DFT results

According to DFT (LDA), an intermetallic Ag2Cu5(11-20) slab (R-3m, No. 166) (5.3 Å thick film) has an average DOS within approximately ±0.2 eV of the Fermi level of 0.326 states/eV per atom. According to BEEF-vdW, a (100) film of Ca2Au2Zn (about 11 Å thick (on the ordered crystal's own axes)) (remark: doubtful) has an average DOS within approximately ±0.2 eV of the Fermi level of 0.453 states/eV per atom. At the DFT-HSE06 level, nickel-site hafnium in Ni2SiO4 (nickel orthosilicate) (Fd-3m, No. 227) (on 1 of 8 sublattice sites) (remark: doubtful) shows a computed largest gap near EF of 1.526 eV. According to HSE06+D3, a 2D sheet of As2 Se1 Te2 (R-3m, No. 166) (2 ML) has an energy of cleavage of 0.27 J m-2. According to DFT-r2SCAN, zirconium niobium nitride (ZrNb3N4) (P-6m2, No. 187) has a volume per atom of 11.0 A^3/atom. At the DFT-HSE06 level, a neutral titanium monovacancy in strontium titanium aluminum oxide (Sr3Ti2AlO9) (P-3m1, No. 164) (45 atoms per supercell) shows an average DOS within approximately ±0.4 eV of the Fermi level of 0.460 states/eV per atom. According to DFT-r2SCAN, Pb19 S15 Se6 Sn2 (P1, No. 1) (small pair separation) (remark: doubtful: it includes the strain energy of another functional's geometry) has a pair binding energy (negative = bound) of -0.047 eV. At the SG4 level, an intermetallic AuAg5Zn6(100) slab (C2/m, No. 12) (13.5 Å thick film) (remark: doubtful: it includes the strain energy of another functional's geometry) shows an E_surf of 1.08 J m-2. According to DFT-r2SCAN, I substituting for Se (site 1 of 6) in Cs2ZnP2Se6 (P-1) (1 in 24) has a total spin moment per cell of 1.002 μB and a maximum local spin moment of 0.202 μB. According to DFT-r2SCAN, yttrium-site cerium in tetragonal yttrium disilicide (on 1 of 10 sublattice sites) has a substitution energy E_sub of -0.34 eV. According to DFT-PBEsol, a neutral zinc monovacancy (site 3 of 3) in intermetallic ScAu4Zn3 (P4/mmm, No. 123) (32 atoms per supercell) has an average DOS within approximately ±0.4 eV of the Fermi level of 0.375 states/eV per atom. According to HISS, the (010) surface plane of calcium tin sulfide (CaSn2S5) (P-1, No. 2) (12.8 Å thick film) has an EA of 4.93 eV.